Formula  Space group  Theory  Spectral extent of optical hyperbolicity [eV]  Mean imaginary part of the interband dielectric function from 800 to 2500 nm
CuAgSn  Immm  r2SCAN  0.00  56